## monoclinic Al$_2$Ga$_4$As$_5$N (space group Pm, no. 6)
revPBE+D3(BJ) results
remark: doubtful: it includes the strain energy of another functional's geometry
excess enthalpy over a mechanical mixture of Pm Ga$_2$AlN$_3$ and Pm Ga$_2$AlAs$_3$: 103.6 meV/atom